Computed values

Th₄N₂Bi₂SO in C222 / r2SCAN meta-GGA / median energy of optical transitions: 2.937 eV
MnNiSi in P63/mmc / r2SCAN meta-GGA (remark: doubtful) / orbital magnetic moment of the most magnetic element: 0.006 μB
InCuSb in F-43m / DFT (PBEsol) / bulk modulus: 76 GPa
ZnScAlTe₄ in I4̄ / GAM / electron effective mass: 0.65 m_0
Cr₂As in Fm3̄m / DFT (PBEsol) (remark: not the ground state) / bulk modulus: 154 GPa
Mn₃HgS₄ in Pmm2 / HSE06 hybrid DFT (remark: not the ground state) / calculated VBM–CBM gap: 1.5 eV
Lu₃PBi₂ in P3̄m1, (0001)-plane biaxial strain: -1.5% / TASK / calculated VBM–CBM gap: 0.0 eV
La₃Zn₄Si₂ in P6̄2m / r2SCAN+SOC / V/N: 22 Å³/atom
Y2MnZrS6 in R3, +1.6% biaxial strain in the (10-10) plane / DFT-LDA / net magnetization: 0.5 μB/atom
KTaF6 in R-3m / HSE06 hybrid DFT / calculated VBM–CBM gap: 8.5 eV
Mn₂Co₂Ni₃ in Cmmm / BEEF-vdW (remark: not the ground state) / net magnetization: 1.7 μB/atom
Nb₃S₂Te₄ in P3m1 / rev-vdW-DF2 / electronic DOS in a window of about ±0.2 eV centered on the Fermi energy: 1.166 states/eV per atom
Cd₃MgS₂Se₂ in R3̄m / DFT (PBEsol) / V/N: 21 Å³/atom
In3Al2B3P8 in P222, +2% biaxial strain in the (010) plane / MS-B86bl / reciprocal of the direction-averaged inverse hole effective mass: 0.276 m_0 / ΔE vs. the undeformed cell: 7.276 meV/atom / average in-plane stress (tensile positive): 3.103 GPa
Sc2Au2Zn3 in C2/m / r2SCAN meta-GGA / E_f: -0.6 eV/atom
Sr3NiAs2O9 in P-3m1, on the lattice of Sr3NiSb2O9 / r2SCAN meta-GGA / electronic DOS in a window of about ±0.4 eV centered on the Fermi energy: 0.327 states/eV per atom / spin polarisation of the electronic states near the Fermi level: -21.79 % / maximum local spin moment: 1.714 μB